DFT results

| Crystal | Symmetry | System | Theory | Remark | Conduction band minimum below the vacuum level [eV] |
|---|---|---|---|---|---|
| FeLuO3 orthoferrite(1 0 0) slab | - | t_film = 11.0 Å | DFT-r2SCAN | - | 4.5 |
| MnTeMoO6 | - | free-standing 2D crystal | HISS | - | 4.4 |
| Al2TeSe | - | free-standing 2D crystal | DFT-r2SCAN | - | 3.2 |
| RuMg2H6(1 1 1) slab | Fm-3m, cubic | t_film = 3.8 Å | DFT-PBEsol | - | 2.0 |
| TlCO2H | - | (001) film, about 9 Å thick, with S for the outermost O | HISS | - | 3.4 |
| Ge3Si6C | R3m | (11-20) surface, 3.7 Å film | DFT-PBEsol | - | 4.5 |
| Ge3Si(0 1 0) slab | Pmm2, orthorhombic | H-passivated thin film, t = 13.0 Å | DFT-r2SCAN | - | 3.7 |
| SnCs2Cl2At2(1 0 0) slab | I4/mmm, tetragonal | t_film = 8.3 Å | DFT-r2SCAN | - | 2.7 |
| potassium orthovanadate (K3VO4) | I-42m, tetragonal | (1 0 0) surface plane, t_film = 8.3 Å | DFT-r2SCAN | - | 1.9 |
| Sn2Ge3Te5(0 1 0) slab | Cm, monoclinic | t_film = 4.3 Å | DFT-r2SCAN | - | 3.9 |
| Al3Ga2AsSb4(0 1 0) slab | Cm, monoclinic | t_film = 8.6 Å | DFT-HSE06 | - | 3.9 |
| BaY2NiO5 | Immm | (100) surface, 3.7 Å film | DFT-PBEsol | not the ground state | 2.6 |